Computed values

At the HLE16 level, GaB₂P₂Sb(11-20) (space group P3m1) (9.0 Å thin film) shows an ionization energy of 6.09 eV.